[HSE06 on r2SCAN geometries] InGaZnO4 (amorphous, low density, 5.53 g/cm³), O atom (bonded to 2 In and 1 Ga at 1.86 to 2.10 Å), pristine, quenched model 6 (remark: such values missed their lab check; a learned potential made the glass): quadrupole coupling C_Q of ¹⁷O = 5.24 MHz